Computed values

* amorphous InGaZnO4, O atom (neighbours Ga at 1.92 Å (which has 6 O), In at 2.10 Å (6 O), In at 2.12 Å (6 O)), defect-free, quenched sample 6, 1 eV broadening, energy scale calibrated to ZnO's measured peak: LAK with a full core hole on r2SCAN geometries (remark: not checked against measurements; a learned potential made the glass) peak cross-section of the O K-edge absorption (1st of 2 peaks) 0.90 Mb, peak cross-section of the O K-edge absorption (2nd of 2 peaks) 0.86 Mb
* amorphous In-Ga-Zn-O (In:Ga:Zn = 1:3:6), O atom (neighbours Ga at 1.80 Å (which has 4 O), Zn at 1.90 Å (4 O), Zn at 2.13 Å (5 O)), no defects, quench #2, broadening = 1 eV, energy calibrated to expt. ZnO peak: r2SCAN with half a core hole (remark: not checked against measurements; a learned potential made the glass) peak cross-section of the O K-edge absorption (1st of 3 peaks) 0.87 Mb, peak cross-section of the O K-edge absorption (2nd of 3 peaks) 1.00 Mb, peak cross-section of the O K-edge absorption (3rd of 3 peaks) 0.40 Mb
* amorphous In-Ga-Zn oxide (In:Ga:Zn = 2:1:1), O atom (of a hydroxyl; neighbours Ga at 1.89 Å (which has 4 O), Zn at 2.04 Å (5 O); H at 1.005 Å; 1.0 Å from the defect) at interstitial H (charge +1; as a hydroxyl; nearest metals Zn at 2.3 Å, Ga at 2.4 Å, Zn at 2.9 Å, Zn at 3.0 Å and In at 3.0 Å), 1 eV broadening, energy scale calibrated to ZnO's measured peak: LAK with a full core hole on r2SCAN geometries (remark: not checked against measurements; a learned potential made the glass; the structure isn't a minimum in HSE06) peak cross-section of the O K-edge absorption (1st of 4 peaks) 0.84 Mb, peak cross-section of the O K-edge absorption (2nd of 4 peaks) 1.06 Mb, peak cross-section of the O K-edge absorption (3rd of 4 peaks) 1.03 Mb, peak cross-section of the O K-edge absorption (4th of 4 peaks) 0.34 Mb
* amorphous In-Ga-Zn-O (In:Ga:Zn = 4:1:1), O atom (neighbours Ga at 1.97 Å (which has 5 O), Zn at 2.12 Å (5 O), In at 2.19 Å (5 O), In at 2.23 Å (6 O)), no defects, quench #4, broadening = 1 eV, energy calibrated to expt. ZnO peak: LAK with a full core hole on r2SCAN geometries (remark: not checked against measurements; a learned potential made the glass) peak cross-section of the O K-edge absorption (1st of 4 peaks) 0.68 Mb, peak cross-section of the O K-edge absorption (2nd of 4 peaks) 0.86 Mb, peak cross-section of the O K-edge absorption (3rd of 4 peaks) 0.85 Mb, peak cross-section of the O K-edge absorption (4th of 4 peaks) 0.39 Mb
* amorphous In-Ga-Zn oxide (In:Ga:Zn = 1:3:2), O atom (neighbours Ga at 1.86 Å (which has 4 O), Ga at 1.88 Å (4 O), Zn at 1.95 Å (4 O); 2.39 Å from the defect) at an O vacancy (charge 0; the missing O was bonded to 2 In, 1 Ga and 1 Zn; nearest metals In at 1.8 Å, In at 1.9 Å, Ga at 2.2 Å, Zn at 2.5 Å and Ga at 3.6 Å), 1 eV broadening, energy scale calibrated to ZnO's measured peak: LAK with a full core hole on r2SCAN geometries (remark: not checked against measurements; a learned potential made the glass) peak cross-section of the O K-edge absorption (1st of 3 peaks) 1.17 Mb, peak cross-section of the O K-edge absorption (2nd of 3 peaks) 0.53 Mb, peak cross-section of the O K-edge absorption (3rd of 3 peaks) 0.46 Mb
* a-In2O3, mean spectrum of 8 random O atoms, no defects, quench #4, broadening = 1 eV, energy calibrated to expt. ZnO peak: LAK with a full core hole on r2SCAN geometries (remark: not checked against measurements; a learned potential made the glass) peak cross-section of the O K-edge absorption (1st of 2 peaks) 1.04 Mb, peak cross-section of the O K-edge absorption (2nd of 2 peaks) 0.77 Mb
* amorphous In-Ga-Zn-O (In:Ga:Zn = 10:1:1), O atom (neighbours Zn at 1.93 Å (which has 4 O), In at 2.05 Å (5 O), In at 2.08 Å (6 O)), no defects, quench #1, broadening = 1 eV, energy calibrated to expt. ZnO peak: r2SCAN with a full core hole (remark: not checked against measurements; a learned potential made the glass) peak cross-section of the O K-edge absorption (1st of 3 peaks) 1.01 Mb, peak cross-section of the O K-edge absorption (2nd of 3 peaks) 0.77 Mb, peak cross-section of the O K-edge absorption (3rd of 3 peaks) 0.77 Mb
* amorphous Ga2O3, O atom (neighbours Ga at 1.83 Å (which has 4 O), Ga at 1.83 Å (4 O), Ga at 2.02 Å (6 O)), defect-free, quenched sample 1, 1 eV broadening, energy scale calibrated to ZnO's measured peak: LAK with a full core hole on r2SCAN geometries (remark: not checked against measurements; a learned potential made the glass) peak cross-section of the O K-edge absorption (1st of 4 peaks) 0.88 Mb, peak cross-section of the O K-edge absorption (2nd of 4 peaks) 0.96 Mb, peak cross-section of the O K-edge absorption (3rd of 4 peaks) 0.92 Mb, peak cross-section of the O K-edge absorption (4th of 4 peaks) 0.45 Mb
* amorphous In-Ga-Zn oxide (In:Ga:Zn = 1:1:4), O atom (neighbours Ga at 1.89 Å (which has 4 O), Zn at 1.91 Å (4 O), In at 2.13 Å (5 O); 2.3 Å from the defect) at an O vacancy (charge +2; the missing O was bonded to 1 In, 1 Ga and 1 Zn; nearest metals In at 2.3 Å, Zn at 2.5 Å, Ga at 2.7 Å, In at 3.4 Å and In at 3.5 Å), 1 eV broadening, energy scale calibrated to ZnO's measured peak: LAK with a full core hole on r2SCAN geometries (remark: not checked against measurements; a learned potential made the glass) peak cross-section of the O K-edge absorption (1st of 3 peaks) 0.95 Mb, peak cross-section of the O K-edge absorption (2nd of 3 peaks) 0.75 Mb, peak cross-section of the O K-edge absorption (3rd of 3 peaks) 0.46 Mb
* amorphous In-Ga-Zn oxide (In:Ga:Zn = 3:1:1), O atom (neighbours Ga at 1.86 Å (which has 4 O), Ga at 2.06 Å (4 O), In at 2.18 Å (6 O), In at 2.33 Å (6 O); 2.35 Å from the defect) at an O vacancy (charge 0; the missing O was bonded to 1 In and 2 Ga; nearest metals Ga at 1.6 Å, In at 1.7 Å, Ga at 2.4 Å, Zn at 2.6 Å and In at 3.4 Å), 1 eV broadening, energy scale calibrated to ZnO's measured peak: LAK with a full core hole on r2SCAN geometries (remark: not checked against measurements; a learned potential made the glass) peak cross-section of the O K-edge absorption (1st of 2 peaks) 1.20 Mb, peak cross-section of the O K-edge absorption (2nd of 2 peaks) 0.99 Mb
* amorphous In-Ga-Zn-O (In:Ga:Zn = 3:1:2), O atom (neighbours In at 2.06 Å (which has 5 O), In at 2.08 Å (6 O), In at 2.10 Å (6 O)), quenched configuration 4, free of defects, after an energy-lowering rearrangement, broadening width 1 eV, measured ZnO peak used as the energy calibration standard: r2SCAN with half a core hole (remark: not checked against measurements; a learned potential made the glass) peak cross-section of the O K-edge absorption (1st of 3 peaks) 0.90 Mb, peak cross-section of the O K-edge absorption (2nd of 3 peaks) 1.08 Mb, peak cross-section of the O K-edge absorption (3rd of 3 peaks) 0.85 Mb
* amorphous In-Ga-Zn-O (In:Ga:Zn = 5:1:3), O atom (neighbours Ga at 1.84 Å (which has 4 O), Ga at 1.91 Å (3 O), In at 2.16 Å (6 O); 3.09 Å from the defect) at an O vacancy (charge 0; the missing O was bonded to 2 In, 1 Ga and 1 Zn; nearest metals Ga at 1.7 Å, Zn at 1.7 Å, In at 2.5 Å, In at 3.0 Å and Ga at 3.5 Å), broadened by 1 eV, energy scale aligned to the experimental peak of ZnO: r2SCAN with half a core hole (remark: not checked against measurements; a learned potential made the glass) peak cross-section of the O K-edge absorption (1st of 3 peaks) 1.04 Mb, peak cross-section of the O K-edge absorption (2nd of 3 peaks) 1.20 Mb, peak cross-section of the O K-edge absorption (3rd of 3 peaks) 0.41 Mb
* amorphous In-Ga-Zn-O (In:Ga:Zn = 4:2:3), mean spectrum of 8 random O atoms, no defects, quench #2, broadening = 1 eV, energy calibrated to expt. ZnO peak: r2SCAN with half a core hole (remark: not checked against measurements; a learned potential made the glass) peak cross-section of the O K-edge absorption (1st of 2 peaks) 0.88 Mb, peak cross-section of the O K-edge absorption (2nd of 2 peaks) 0.88 Mb
* a-InZnO (In:Zn = 1:1), O atom (neighbours Zn at 1.98 Å (which has 4 O), Zn at 2.00 Å (4 O), Zn at 2.06 Å (4 O), In at 2.17 Å (5 O); 2.73 Å from the defect) at an O vacancy (charge 0; the missing O was bonded to 3 In; nearest metals In at 1.8 Å, In at 1.9 Å, In at 2.7 Å, Zn at 3.0 Å and Zn at 3.3 Å), broadened by 1 eV, energy scale aligned to the experimental peak of ZnO: r2SCAN with half a core hole (remark: not checked against measurements; a learned potential made the glass) peak cross-section of the O K-edge absorption (1st of 4 peaks) 1.16 Mb, peak cross-section of the O K-edge absorption (2nd of 4 peaks) 0.85 Mb, peak cross-section of the O K-edge absorption (3rd of 4 peaks) 0.51 Mb, peak cross-section of the O K-edge absorption (4th of 4 peaks) 0.48 Mb
* a-InZnO (In:Zn = 1:3), O atom (neighbours Zn at 1.92 Å (which has 4 O), Zn at 1.93 Å (4 O), Zn at 1.96 Å (4 O), Zn at 2.02 Å (5 O)), no defects, quench #1, broadening = 1 eV, energy calibrated to expt. ZnO peak: r2SCAN with half a core hole (remark: not checked against measurements; a learned potential made the glass) peak cross-section of the O K-edge absorption (1st of 4 peaks) 0.84 Mb, peak cross-section of the O K-edge absorption (2nd of 4 peaks) 1.07 Mb, peak cross-section of the O K-edge absorption (3rd of 4 peaks) 0.89 Mb, peak cross-section of the O K-edge absorption (4th of 4 peaks) 0.85 Mb
* a-InGaO (In:Ga = 1:1), O atom (neighbours Ga at 1.83 Å (which has 4 O), Ga at 1.92 Å (4 O), In at 2.12 Å (5 O); 3.94 Å from the defect) at an O vacancy (charge +2; the missing O was bonded to 1 In and 2 Ga; nearest metals Ga at 1.7 Å, Ga at 1.8 Å, In at 2.1 Å, Ga at 3.0 Å and Ga at 3.2 Å), broadened by 1 eV, energy scale aligned to the experimental peak of ZnO: r2SCAN with a full core hole (remark: not checked against measurements; a learned potential made the glass) peak cross-section of the O K-edge absorption (1st of 3 peaks) 1.14 Mb, peak cross-section of the O K-edge absorption (2nd of 3 peaks) 0.37 Mb, peak cross-section of the O K-edge absorption (3rd of 3 peaks) 0.33 Mb